Calculated properties

Task: estimate the r2SCAN+rVV10 result for Ti6/Ta(110) (lowest flat-lying form).
Answer: closest Ti···Ti contact within the cluster 2.84 angstrom, nearest-neighbour distance to surface Ta 2.58 angstrom, sum of the Bader charges of the cluster atoms 2.72 e, net Hirshfeld spin moment of the cluster 0.6 μ_B and energy to detach the cluster from the support with its shape held frozen (positive if bound) 20.82 eV

Q: What does HSE06-D3(BJ)//r2SCAN+rVV10 give for the reaction SiCl3* + H* → SiCl2* + HCl(g) (elimination from an adsorbed fragment; the group's Cl leaves with the other site's H, and its Si atom bonds to that site) at the two atoms of one dimer (Si-SiCl3 and Si-H) on otherwise H-terminated Si(001)-(2×1) (2.36 nm² cell) (remark: not checked against measurements)?
A: The energy change of reaction, final state = separated products is 2.39 eV, the reaction energy ΔE before by-product desorption, products adsorbed is 2.10 eV and the energy needed to release the adsorbed product into the gas phase is 0.29 eV.

Q: What does RPBE on rescaled rev-vdW-DF2 geometries give for H substituting for one Al atom in the top layer of Al/Ir-terminated IrAl(110) (H sits at the side of the vacancy, whose formation is included) (remark: the same calculation in rev-vdW-DF2 missed its lab check on pure metals)?
A: The substitution energy (H taken from gaseous ½ H2, Al returned to solid Al) is 2.66 eV and the solute segregation energy (zero at the corresponding site 4.4 Å deep, negative where this site is more stable) is -0.13 eV.

Task: estimate the B2GP-PLYP-D3(BJ)//ωB97X-D3(BJ) result for gaseous BCl2(O2CH) (name: dichloro(formato)borane) (remark: not checked against measurements).
Answer: VIE 11.67 eV, first adiabatic ionization energy 10.64 eV, EA_ad 0.71 eV and vertical electron detachment energy of the anion 2.63 eV

Task: estimate the PBE0-D3(BJ)//ωB97X-D3(BJ) result for the gas-phase dissociative electron attachment e⁻ + SnH2(NMe2)2 → SnH2(NMe2)⁻ + NMe2 (remark: not checked against measurements).
Answer: thermochemical threshold E_th(0 K) 0.51 eV

Q: What does r2SCAN+rVV10 give for a tetragonal PbTiO3(001) film (space group P4mm) between two short-circuited SrO-terminated SrNbO3(001) electrodes (17 cation planes thick, ending in TiO2, cubic perovskite SrNbO3 strained to fit the film, abrupt single-domain model) (remark: not checked against measurements)?
A: The lowest eigenvalue of the in-plane strain tensor of the electrode matched to the film (tension positive) is -3.7 % and the maximum in-plane principal strain applied to the electrode to match the film (positive for tension) is -3.7 %.

Task: estimate the optB88-vdW//r2SCAN+rVV10 result for the reaction N-H* + MoO2Cl2 → N-MoOCl2(OH)* on TiN(111), with a full layer of NH in the places of the next N (0.93 nm² cell) (remark: r2SCAN+rVV10 missed its lab check on barriers).
Answer: transition-state level, with the zero of energy at the separated reactants -0.26 eV

Q: What does scalar-relativistic PBE0 give for the N–Pt pair (neutral atoms, isolated) (lowest electronic state found, relative to the separate atoms) (remark: not checked against measurements; lacks spin-orbit coupling, which matters here)?
A: The interatomic potential energy U(r) at r = 0.8 Å is 141.0 eV, the interatomic potential energy U(r) at r = 0.9 Å is 79.29 eV, the interatomic potential energy U(r) at r = 1 Å is 44.00 eV, the interatomic potential energy U(r) at r = 1.1 Å is 23.22 eV, the interatomic potential energy U(r) at r = 1.2 Å is 10.82 eV and the interatomic potential energy U(r) at r = 1.3 Å is 3.525 eV.

Q: What does PBEsol on rescaled r2SCAN geometries give for a free-standing [100] nanowire (d = 1.07 nm) of Au (Fm-3m, no. 225) (21 atoms per repeat)?
A: The electronic density of states at the Fermi energy, N(E_F) is 0.379 states/(eV atom).

Q: What does HSE06 give for W at the Ga position in zincblende GaAs?
A: The highest stable defect charge state is 1 e.

Q: What does PBE0-D4//rev-vdW-DF2 give for the sublimation 1/2 Al2(C8H15N2)2(Me)4(s) → AlC10H21N2(g) (C8H15N2 has SMILES CC(C)(C)N=C1CCC[N-]1) (molecular crystal, space group P21/c, 4 formula units per primitive cell) (remark: the same calculation in rev-vdW-DF2 missed its lab check on differences between like compounds)?
A: The electronic sublimation energy (no vibrational corrections) is 107.5 kJ/mol and the Δ_subH at 298 K (approximated by static Δ_subE − 2RT) is 102.6 kJ/mol.

Q: What does LAK on r2SCAN geometries give for As-doped 3C-SiC (F-43m) with 3.7% of the C sites substituted (1.8×10²¹ cm⁻³) (periodic array of neutral dopants, at the undoped r2SCAN lattice, no spin-orbit coupling) (remark: not checked against measurements)?
A: The Fermi-surface band velocity as a fraction of the undoped band's, corrected for folding by the dopant superlattice is 1.01, the spectral weight of the band crossing E_F after unfolding is 88 %, the fraction of the band's weight on arsenic at the Fermi surface is 3.2 % and the Fermi-surface band character from the original atom on the dopant site, before substitution is 1.1 %.

Q: What does one-shot HSE06 on r2SCAN+rVV10 orbitals and geometries give for a free-standing (100) film of 6 cation layers cut from β (C2/m) Ga2O3 (indexed on a 12.2 × 3.0 × 5.8 Å cell, 2×1 cell, bare) (remark: not checked against measurements; the k-mesh can miss a band edge)?
A: The mean IE of the two faces is 8.18 eV, the electron affinity averaged over both surfaces is 4.12 eV and the theoretical VBM–CBM gap (counting any surface states) is 4.05 eV.

Task: estimate the RPBE + dilute-defect thermodynamics result for Mo5Si3 (I4/mcm, no. 140) (0.2 at.% excess Mo) (remark: the same calculation in r2SCAN missed its lab check on diffusion in compounds).
Answer: effective activation energy of Mo vacancy diffusion along the c axis at 300 °C (formation + migration) 3.33 eV, effective activation energy of Si vacancy diffusion along the c axis at 300 °C (formation + migration) 1.54 eV, apparent c-axis diffusion activation energy at 300 °C, Mo antisite–vacancy complex mechanism, formation plus migration 4.10 eV, apparent c-axis diffusion activation energy at 300 °C, Si antisite–vacancy complex mechanism, formation plus migration 6.48 eV, effective diffusion activation energy, interstitial Mo, c direction, 300 °C, including formation and migration contributions 6.16 eV and effective diffusion activation energy, interstitial Si, c direction, 300 °C, including formation and migration contributions 5.49 eV

Q: What does transition-state theory on optB88-vdW//r2SCAN+rVV10 give for the reaction O-[C6H15Si]* + HfCl4 → O-HfCl3* + [C6H15Si]Cl at a full inhibitor layer of butyl(dimethylamino)dimethylsilane (bound by SiMe2(nBu)(NMe2) + H* → SiC6H15* + C2H7N; 2.1 per nm²), less one molecule per cell, on a-SiO2 slab with 4.1 surface OH per nm² (1.45 nm² cell, gas at 10 Pa) (remark: not checked against measurements; one patch of a glass that a learned potential made; the slab has a lower form; with estimated vibrations)?
A: The log10(r_net / s⁻¹) per site at 150 °C, competing reactions neglected is -6.9, the log10(r_net / s⁻¹) per site at 250 °C, competing reactions neglected is -5.7 and the log10(r_net / s⁻¹) per site at 350 °C, competing reactions neglected is -4.9.

Q: What does r2SCAN give for an O atom (bonded to 2 Ga and 1 Zn; to 1 In and 2 Ga without the defect; 3.13 Å from the defect) at an O vacancy holding one H (charge -1; as H on metal; the missing O was bonded to 2 In and 1 Ga; nearest metals Ga at 1.8 Å, In at 2.2 Å, In at 2.2 Å, Ga at 3.4 Å and In at 3.5 Å) in In-Ga-Zn oxide (amorphous, 2:3:1 metal atomic ratio) (remark: such values missed their lab check; a learned potential made the glass; it may ionize in a larger cell; metals trap two of the electrons, and in HSE06 such forms are almost never as stable as charge +1; includes a lasting rearrangement of the glass)?
A: The ¹⁷O NMR quadrupolar coupling parameter C_Q is 5.55 MHz and the asymmetry parameter of the nuclear quadrupole interaction is 0.38.